Calculated properties

When PbSi3 [P-4m2] is calculated with GGA-PBEsol, the density of states within about 0.4 eV of the Fermi level is 0.092 states/eV per atom.

We ran HSE06 hybrid DFT on Nb substituting for W in HfWC [P31m] (11.1% Nb) and found that its density of states within about 0.4 eV of the Fermi level is 0.364 states/eV per atom.

We ran rVV10 on the Te_Se defect (site 1 of 3) in Ti2Hf2S5Se3 [#6] (1 in 6) and found that its density of states within about 0.4 eV of the Fermi level is 0.247 states/eV per atom.

When the Sn_Al defect in AlZnAg2Te4 [#82] (1 in 4) is calculated with r2SCAN meta-GGA, the density of states within about 0.4 eV of the Fermi level is 0.460 states/eV per atom.

We ran HSE06 hybrid DFT on the neutral Ga_Si defect in Ga3NiSc3Si2 [#157] (27-atom cell) and found that its density of states within about 0.4 eV of the Fermi level is 0.335 states/eV per atom.

When Mo2NbTaC2 [#156] is calculated with GGA-PBEsol, the density of states within about 0.4 eV of the Fermi level is 0.377 states/eV per atom.

We ran vdW-DF3-opt2 on Zr2Si [#140] and found that its density of states within about 0.4 eV of the Fermi level is 0.619 states/eV per atom.

We ran GGA-PBEsol on the Co_Cu defect in eta-Cu2Ti4O (1 in 8) and found that its density of states within about 0.4 eV of the Fermi level is 0.929 states/eV per atom, its net spin moment of the cell is 0.000 μB and its largest spin moment on one atom is 0.000 μB.

We ran rev-vdW-DF2 on the neutral Nb_Ti defect (site 3 of 3) in Ti3NbO8 [#25] (24-atom cell) and found that its density of states within about 0.4 eV of the Fermi level is 0.527 states/eV per atom.

We ran rMS-RPBEl on SnY4PTe2 [#10] and found that its density of states within about 0.4 eV of the Fermi level is 0.303 states/eV per atom.

When PdIrSr4 [#15] is calculated with GGA-PBEsol, the density of states within about 0.4 eV of the Fermi level is 0.492 states/eV per atom, the shear modulus (Hill average) is 10.04 GPa, the Young's modulus (Hill average) is 27.12 GPa, the Poisson's ratio (Hill average) is 0.351, the longitudinal speed of sound in a polycrystal is 2.749 km/s and the transverse speed of sound in a polycrystal is 1.319 km/s.

When the Pb_Sn defect in Sn2CuNi [#164] (1 in 18) is calculated with GGA-PBEsol, the density of states within about 0.4 eV of the Fermi level is 0.411 states/eV per atom.

We ran SOGGA on the neutral V_Ga defect in Ga2IrHf5 [#69] (32-atom cell) and found that its density of states within about 0.4 eV of the Fermi level is 1.018 states/eV per atom.

When Sn substituting for Sb in Al2AsSb [R-3m] (1 in 13) is calculated with GGA-PBEsol, the density of states within about 0.4 eV of the Fermi level is 0.344 states/eV per atom.

When Si substituting for C (site 2 of 2) in Ti3MoC3 [Cmcm] (1 in 12) is calculated with r2SCAN meta-GGA, the density of states within about 0.4 eV of the Fermi level is 0.356 states/eV per atom.

We ran r2SCAN+SOC on the Se_P defect in Nb5B2P [#140] (25% Se) and found that its density of states within about 0.4 eV of the Fermi level is 0.285 states/eV per atom.

We ran r2SCAN meta-GGA on ZnB2CrO6 [#148] and found that its density of states within about 0.4 eV of the Fermi level is 0.195 states/eV per atom, its spin polarisation near the Fermi level is 99.17 % and its largest spin moment on one atom is 1.891 μB.

We ran BEEF-vdW on Mo4As3P [#6] and found that its density of states within about 0.4 eV of the Fermi level is 0.653 states/eV per atom.

When MoZrHfN3 [#186] is calculated with N12, the density of states within about 0.4 eV of the Fermi level is 0.489 states/eV per atom.

When the neutral V_Mg defect (6-fold site) in Zn2PdMg5 [#69] (32-atom cell) is calculated with r2SCAN meta-GGA, the density of states within about 0.4 eV of the Fermi level is 0.326 states/eV per atom.

We ran HSE06 hybrid DFT on Al substituting for Ga (8-fold site) in Ca2Au4AgGa3 [P-4m2] (8.33% Al) and found that its density of states within about 0.4 eV of the Fermi level is 0.347 states/eV per atom.

We ran HSE06 hybrid DFT on BaPtCu [P-6m2] and found that its density of states within about 0.4 eV of the Fermi level is 0.295 states/eV per atom.

When A15 Nb3Te is calculated with LAK, the density of states within about 0.4 eV of the Fermi level is 0.498 states/eV per atom.

We ran r2SCAN meta-GGA on Ta substituting for Zr in Zr2TiSn [P4/mmm] (1 in 16) and found that its density of states within about 0.4 eV of the Fermi level is 1.162 states/eV per atom.